We ran DFT (PBEsol) on a film, in (100) orientation, of SrAg5In (about 7 Å thick, with Au for the outermost Ag) and found that its work function is 4.33 eV.